Computed values

CaB$_2$O$_3$F$_2$ in P31m by GGA-PBEsol (remark: doubtful: two programs disagree under PBEsol) => G$_H$ 37.11 GPa, E$_{VRH}$ 96.34 GPa, isotropic Poisson ratio (VRH) 0.298
Zr3CrAl2C2 in P3m1 by SevenNet-0 (machine-learned potential) => G$_H$ 51.55 GPa, E$_{VRH}$ 135.9 GPa, elastic stiffness coefficient c$_{11}$ 173.4 GPa, elastic stiffness coefficient c$_{12}$ 79.51 GPa, elastic stiffness coefficient c$_{13}$ 105.5 GPa, elastic stiffness coefficient c$_{33}$ 210.7 GPa